hcp cobalt, +1% uniaxial strain along [1-100] / PBEsol (remark: without LO-TO splitting) / highest-frequency Γ mode without LO–TO splitting: 266 1/cm
half-Heusler TaRhSn / PBEsol (remark: without LO-TO splitting) / highest-frequency Γ mode without LO–TO splitting: 225 1/cm
monoclinic NaLi2TaO4 (C2/m) / r2SCAN+D3(BJ)-ATM / electron effective mass: 1.04 m_e
tetragonal Cs2PbH4 (I4/mmm) / PBEsol / elastic constant C44: 6.29 GPa / Poisson's ratio νH in the Hill approximation: 0.261 / longitudinal sound speed in the polycrystalline material: 2.438 km s⁻¹ / polycrystalline shear wave velocity: 1.387 km s⁻¹ / Debye temperature from elastic wave velocities: 161.3 K
rhombohedral Cd3Zn4Se7 (R3m), -1% biaxial strain in the (0001) plane / GW (G₀W₀@r2SCAN) / calculated minimum direct band gap: 1.729 eV
cubic Be3HgTe4 (P-43m), +1.5% biaxial strain in the (110) plane / GFN1-xTB (tight binding) / volume: 24 A^3/atom
tetragonal TaIrAuNi (I-4m2) / HSE06 / N(E) within ~0.2 eV of EF: 0.325 states/eV per atom / mean Fermi velocity ⟨vF⟩: 6.278 10⁵ m/s
tetragonal potassium azide (I4/mcm), -3% uniaxial strain along [100], other dimensions held / PET-OMAD-S (machine-learned potential) / total energy per atom referenced to zero strain: 2.238 meV atom⁻¹ / tension-positive uniaxial stress: -1.511 GPa
trigonal GeSiC (P3m1), at 6 GPa / HSE12s+SOC / N(E) within ~0.2 eV of EF: 0.150 states/eV per atom
hexagonal Sc2TeS (P6_3/mmc), -3.6% biaxial strain in the (0001) plane / WC / N(E) within ~0.2 eV of EF: 0.295 states/eV per atom
rock-salt InN (Fm-3m), -0.5% uniaxial strain along [111] / HISS / calculated band-gap energy: 2.1 eV; vs expt.: InN (phase not stated): band gap 0.7 eV (298 K, low doping, approximate)
tetragonal RuSn2 (I4/mcm), +1% biaxial strain in the (110) plane / r2SCAN / out-of-plane strain normal to (110): -0.737 %
rhombohedral Nb2Mn3Ge (R-3m) / HSE06 (remark: doubtful) / formation energy per atom: 0.1 eV per atom
rhombohedral HgBe3S3Se (R3m), +1% uniaxial strain along [11-20] / r2SCAN / wavenumber of the lowest-lying optical phonon at the Brillouin zone centre (negative if imaginary): 35.88 1/cm / average high-frequency dielectric constant: 5.918 / static refractive index n(0) averaged over directions: 2.433
MgCdZn3S5 (R3m), +2% uniaxial strain along [1-100], other dimensions held / r2SCAN (remark: without LO-TO splitting) / highest-frequency Γ mode without LO–TO splitting: 386 1/cm
tetragonal CaSi2Al2 (P4/nmm), on the lattice of CaGa2Al2 / BEEF-vdW / calculated band-gap energy: 0.0 eV; vs expt.: unstrained CaSi2Al2 (CaSi2Al2 type, P-3m1): band gap 0 eV (a metal, no gap)
Be2Cd3S3Se2 (R3m) / r2SCAN+D4 / harmonic average of the effective mass of holes over crystal directions: 0.437 m_e
rhombohedral NaSc2BiO6 (R3) / WC (remark: doubtful) / harmonic average of the effective mass of holes over crystal directions: 5.026 m_e
rhombohedral ScKS2 (R-3m) / r2SCAN / formation energy per atom: -2.0 eV per atom
triclinic Al4S4IClBr2 (P1) / r2SCAN+D3(BJ) / volume: 27 A^3/atom
tetragonal Co5Al4Ge (P4/mmm), +0.5% uniaxial strain along [001] / LDA / magnetization M: 0.1 Bohr magnetons per atom
rhombohedral H6O2ICl (R3m) / AFQMC / atomization energy per atom: 3.050 eV per atom
cotunnite HfO2 (Pnma), -2% uniaxial strain along [010] / vdW-DF-cx / calculated band-gap energy: 3.1 eV; vs expt.: HfO2 (phase not stated): band gap 6.0 eV (gate dielectric)
Cd3Mg3S2Se4 (P3m1) / HSE06 / electron effective mass: 0.19 m_e
triclinic ZnHgIn2F10 (P-1) / r2SCAN / volume: 14 A^3/atom
HfTiMoNi (P4mm) / PBEsol / formation energy per atom: -0.3 eV per atom
LaMg (Cmcm) / HSE06 (remark: doubtful: it relaxed to a cell whose proportions differ from the given one's by over 8%) / N(E) within ~0.2 eV of EF: 0.947 states/eV per atom / mean Fermi velocity ⟨vF⟩: 3.190 10⁵ m/s
trigonal MoCl6 (P-31m), at 2 GPa / PET-OMAD-S+D3(BJ) (machine-learned potential) (remark: without LO-TO splitting) / highest-frequency Γ mode without LO–TO splitting: 403 1/cm
rhombohedral LiRhSSe (R3m) / r2SCAN / formation energy per atom: -0.9 eV per atom
AgCu2AsO4 (I-42m) / PBEsol / N(E) within ~0.2 eV of EF: 0.812 states/eV per atom
In3AlN4 (P-43m), +2% biaxial strain in the (001) plane, other dimensions held / r2SCAN+rVV10 / calculated minimum direct band gap: 0.685 eV
orthorhombic Co2PtNiAlSi (I2_12_12_1), -1.5% biaxial strain in the (100) plane, other dimensions held / PET-OMAD-S (machine-learned potential) / wavenumber of the lowest-lying optical phonon at the Brillouin zone centre (negative if imaginary): 89.38 1/cm